- Co5Ga4Ge [P4/mmm, no. 123]: r2SCAN (remark: the magnetic order is undecided) magnetic moment 0.11 μB/atom
- Fe3B2 [P4/mbm, no. 127]: PBEsol shear modulus 139 GPa, Young's modulus 355 GPa
- wolframite-type ferric niobate: r2SCAN magnetic moment 0.00 μB/atom
- Li2GeN2 [P21/c, no. 14]: r2SCAN magnetic moment 0.00 μB/atom